* PtFeSbO6 (P-31c, #163): r2SCAN+U mean phonon frequency (Fe) 216 cm-1, mean phonon frequency (Pt) 206 cm-1, mean phonon frequency (Sb) 235 cm-1, mean phonon frequency (O) 487 cm-1
* ordered CuAlSe1.5S0.5 (C2, #5): DFT (r2SCAN) mean phonon frequency (Cu) 115 cm-1, mean phonon frequency (Al) 314 cm-1, mean phonon frequency (Se) 163 cm-1, mean phonon frequency (S) 277 cm-1